DFT results

amorphous In-Ga-Zn oxide (In:Ga:Zn = 3:1:2), mean spectrum of 8 random O atoms, defect-free, quenched sample 2, 1 eV broadening, energy scale calibrated to ZnO's measured peak by r2SCAN with half a core hole (remark: not checked against measurements; a learned potential made the glass) => peak cross-section of the O K-edge absorption (1st of 3 peaks) 0.99 Mb, peak cross-section of the O K-edge absorption (2nd of 3 peaks) 0.96 Mb, peak cross-section of the O K-edge absorption (3rd of 3 peaks) 0.40 Mb
alpha-quartz SiO2 in P3221, interstitial Na, charge 0, spin 1/2, about C1 symmetry, nucleus: Na with 6 O at 2.18 to 2.42 Å, part of the defect, 2.71 Å from the atom with the most spin by r2SCAN on HSE06 geometries (remark: this charge is never the stable one) => quadrupole coupling eQVzz/h of ²³Na -3.95 MHz, net spin on the atom (in its Voronoi cell) 0.004 electrons
columbium in No. 229, dissolved Ru by RPBE on r2SCAN geometries (remark: the same calculation in r2SCAN missed its lab check on differences between solutes) => equilibrium activation energy of diffusion by vacancies, from its most stable site 4.00 eV
H-covered silicon (001) surface with 2×1 periodicity, apart from the reaction site, containing one C atom in the nearest like top-layer site not bonded to the reaction site, reaction Cl* + H* → HCl(g) (recombinative desorption) at neighbouring atoms of two dimers in one row (Si-Cl and Si-H), periodic surface cell, 2.36 nm² by HSE06-D3(BJ)//r2SCAN+rVV10 (remark: not checked against measurements) => reaction energy (to the separated products) 3.12 eV, reaction energy (to the adsorbed products, before desorption) 2.87 eV, desorption energy of the gaseous product 0.25 eV
the gas-phase dissociative electron attachment e⁻ + InMe2(NEt2) → InMe(NEt2)⁻ + CH3 by B2GP-PLYP-D3(BJ)//ωB97X-D3(BJ) (remark: not checked against measurements) => thermochemical threshold energy at 0 K 1.05 eV
O-site N dopant in amorphous InGaZnO (In/Ga/Zn = 10/1/1), O site coordinated by one Zn (1.97 Å), two In (2.13, 2.21 Å) and one Ga (2.15 Å) in the pristine host, Fermi level at CBM, relative to ½N2 and ½O2 by HISS (remark: a learned potential made the glass; not checked against measurements, and a related check on crystals missed; one site in one model) => formation energy (charge +1) 5.78 eV, formation energy (charge -1) 4.40 eV
gas-phase reaction CH2CHCHCH2 → CH2CCCH2 + H2 by transition-state theory on r2SCAN-D4//PBE0-D3(BJ) with Lindemann falloff (remark: the same calculation in ωB97M-V missed its lab check on main-group rates) => log10 of the rate constant in s⁻¹ (300 °C, in 100 Pa of N2) -27.4
gaseous Ir(Me-amd)(chd), Me-amd: N,N'-dimethylacetamidinato, chd: 1,3-cyclohexadiene by ωB97M-V//PBE0-D3(BJ) => ground-state spin multiplicity 1